First-principles data

tetragonal VNi15Al4 (P4/mmm, No. 123); DFT (r2SCAN); plasma frequency ωp 2.44 eV; Fermi velocity vF (rms) 2.30 ×10⁵ m/s; interconnect figure of merit ρλ 23.0 ×10⁻¹⁶ Ω m²; lowest Drude plasma frequency 1.66 eV; largest principal plasma frequency 2.75 eV; resistivity–mean free path product along the best axis 18.0 ×10⁻¹⁶ Ω m²
BaFe4Ti2O11 (C2/c); r²SCAN+U shifted to the HSE06 gap; E_onset (direct absorption, α = 1/μm) 3.26 eV; calculated absorption threshold measured from the band-gap energy 0.30 eV; E_onset (direct absorption, α = 10/μm) 3.53 eV; optical absorption coefficient for vertical transitions at a wavelength of 589 nm 0.00 per μm; maximum theoretical PV efficiency for a 0.5-micrometer-thick absorber (direct absorption only) 2.7 %
orthorhombic Ca4BiNSe (Cmcm, No. 63); r²SCAN+rVV10; mean Ca Bader volume 14.4 Å^3; mean Bi Bader volume 54.2 Å^3; mean N Bader volume 18.8 Å^3; mean Se Bader volume 43.6 Å^3
NdGa2Al2 (I4/mmm); DFT (r2SCAN) (remark: 4f levels left out); calculated E_gap 0.0 eV
trigonal DyTmCu2O4 (P-3m1, No. 164); hybrid DFT (HSE06) (remark: 4f levels left out); calculated min. direct gap 4.07 eV
rhombohedral Ti2Co3Sn2 (R3m, No. 160); DFT (r2SCAN); calculated E_gap 0.0 eV
Mg7Zr (I4/mmm); DFT (r2SCAN); electronic density of states at the Fermi level N(EF) 0.45 per eV per atom
distorted inverse spinel LiCuVO4; r²SCAN+U; Vzz(Li) 0.145 ×10²¹ V/m²; electric field gradient asymmetry η at the lithium nucleus 0.20; magnitude of e²qQ/h at the Li site 0.140 MHz; highest zero-field quadrupole resonance frequency of the Li nuclei 0.070 MHz; Vzz(Cu) -17.9 ×10²¹ V/m²; electric field gradient asymmetry η at the copper nucleus 0.01
monoclinic (H3O)2SiF6·2H2O (P21/c, No. 14); r²SCAN+rVV10; C11 52.3 GPa; C12 12.5 GPa; C13 8.4 GPa; C22 42.1 GPa; C23 11.4 GPa; C33 23.4 GPa
hexagonal Ba2PdCuSb2 (P-6m2, No. 187); r²SCAN+rVV10; imaginary part of the interband dielectric function at 3 eV 6.1; imaginary part of the interband dielectric function at 5 eV 6.7
PtTi3Te6 (R-3); DFT (r2SCAN); C11 95.9 GPa; C12 32.2 GPa; C13 37.2 GPa; C33 86.9 GPa; C44 28.9 GPa; C14 -0.6 GPa
hexagonal Hg3AsSe4Br (P63mc, No. 186); r²SCAN+rVV10; B/G ratio 2.09; longitudinal speed of sound 2.65 km/s; transverse wave speed cT 1.43 km/s; average speed of sound 1.60 km/s; Debye temperature θD 158 K; glass limit of κ_lat 0.34 W/m-K
yttrium scandium gallium garnet (Y3Sc2Ga3O12); DFT (r2SCAN); mean Y Bader volume 12.2 Å^3; mean Sc Bader volume 8.2 Å^3; mean Ga Bader volume 8.8 Å^3; mean O Bader volume 13.7 Å^3
RbCrV2O7 (P2/c); hybrid DFT (HSE06); calculated min. direct gap 3.29 eV
rhombohedral Mg2Zn16Ga (R3m, No. 160); DFT (r2SCAN); unscreened Drude ħω_p 5.74 eV; minimum Drude plasma frequency over polarization directions 5.59 eV; lowest plasmon energy 12.09 eV; quasi-static Q_LSPR (−ε1/ε2) at 633 nm 0.81; solar-weighted absorptance of an optically thick sample 19 %; luminous transmittance of a 10 nm thick film 10 %
orthorhombic Na2VAs2 (Ibam, No. 72); DFT (r2SCAN); electron density-of-states effective mass 1.4 mₑ; effective density of states in the conduction band at 300 K 4.4e+19 cm^-3; E(next same-spin CB) − E(lowest CB) 0.62 eV; hole effective mass mp* 0.42 mₑ; hole DOS effective mass 3.5 mₑ; valence band effective density of states Nv at 300 K 1.7e+20 cm^-3
orthorhombic Mn3Pt4Cu (Pmmm, No. 47); DFT (r2SCAN); electronic density of states at the Fermi level N(EF) 0.23 per eV per atom
rhombohedral LiTl4I5 (R-3m, No. 166); r²SCAN+rVV10; E_hull 34 meV per atom; atomisation energy per atom 2.65 eV atom⁻¹; ρ 6.26 g/cm³; energy of formation including the spin-orbit interaction -0.749 eV atom⁻¹
Ba5Pt2AlO11 (Pnma); hybrid DFT (HSE06); calculated min. direct gap 0.78 eV
tetragonal Sc4Mg3Hf (P4/mmm, No. 123); DFT (r2SCAN); Vzz(Hf) 9.57 ×10²¹ V/m²; electric field gradient asymmetry η at the hafnium nucleus 0.00; magnitude of e²qQ/h at the Hf site 780 MHz; highest zero-field quadrupole resonance frequency of the Hf nuclei 167 MHz
orthorhombic Zr3CN2 (Immm, No. 71); DFT (r2SCAN); mean Zr Bader volume 11.4 Å^3; mean C Bader volume 14.2 Å^3; mean N Bader volume 13.0 Å^3
orthorhombic Ba2MnGaS5 (Cmc21, No. 36); hybrid DFT (HSE06); calculated min. direct gap 0.78 eV
trigonal LiCeZnAs2 (P3m1, No. 156); DFT (r2SCAN); occupation n_5d per Ce atom 1.9; occupation n_4f per Ce atom 1.2; normalized first moment of the occupied Ce 4f projected density of states about the VBM -0.20 eV; occupation n_3d per Zn atom 10; normalized first moment of the occupied Zn 3d projected density of states about the VBM -7.60 eV; occupation n_4s per As atom 1.6
monoclinic Ba2Rh2Si (C2/c, No. 15); DFT (r2SCAN); average partial charge on barium by Bader partitioning 1.11 e; average partial charge on rhodium by Bader partitioning -1.23 e; average partial charge on silicon by Bader partitioning 0.24 e
tetragonal RhPt2Cu (P4/mmm, No. 123); DFT (r2SCAN); magnetization 0.38 T; spin polarisation P(EF) -8 %
rhombohedral KPuS2 (R-3m, No. 166); r²SCAN+rVV10; occupation n_3p per K atom 6.0; normalized first moment of the occupied K 3p projected density of states about the VBM -14.46 eV; occupation n_6d per Pu atom 2.0; occupation n_5f per Pu atom 5.3; normalized first moment of the occupied Pu 5f projected density of states about the VBM -1.03 eV; occupation n_3p per S atom 4.7
orthorhombic FrMnInF6 (Imma, No. 74); r²SCAN+U; occupation n_3d per Mn atom 5.1; normalized first moment of the occupied Mn 3d projected density of states about the VBM -1.75 eV; occupation n_5s per In atom 0.4; normalized first moment of the occupied In 5s projected density of states about the VBM -7.42 eV; occupation n_5p per In atom 0.5; normalized first moment of the occupied In 5p projected density of states about the VBM -5.80 eV
cubic NbIrCuGa (F-43m, No. 216); r²SCAN shifted to the HSE06 gap; long-wavelength refractive index 4.87; electronic contribution to the dielectric constant 23.7; refractive index at 589 nm 6.26; E_onset (direct absorption, α = 1/μm) 1.60 eV; calculated absorption threshold measured from the band-gap energy 0.82 eV; E_onset (direct absorption, α = 10/μm) 1.63 eV
tetragonal NdRuSi3 (I4mm, No. 107); DFT (r2SCAN); imaginary part of the interband dielectric function at 0.5 eV 12; imaginary part of the interband dielectric function at 0.75 eV 18; imaginary part of the interband dielectric function at 1 eV 38; imaginary part of the interband dielectric function at 1.25 eV 28; imaginary part of the interband dielectric function at 1.5 eV 33; imaginary part of the interband dielectric function at 2 eV 24
orthorhombic PuOsB2 (Pnma, No. 62); DFT (r2SCAN); magnetization 0.98 T; spin polarisation P(EF) 42 %
rhombohedral Ba2HfP2N6 (R-3m, No. 166); DFT (r2SCAN); average partial charge on barium by Bader partitioning 1.52 e; average partial charge on hafnium by Bader partitioning 2.60 e; average partial charge on phosphorus by Bader partitioning 3.23 e; average partial charge on nitrogen by Bader partitioning -2.02 e
rhombohedral Rh3PtZn4 (R-3m, No. 166); DFT (r2SCAN); plasma frequency ωp 6.15 eV; Fermi velocity vF (rms) 7.18 ×10⁵ m/s; interconnect figure of merit ρλ 10.1 ×10⁻¹⁶ Ω m²; lowest Drude plasma frequency 5.93 eV; largest principal plasma frequency 6.26 eV; resistivity–mean free path product along the best axis 9.85 ×10⁻¹⁶ Ω m²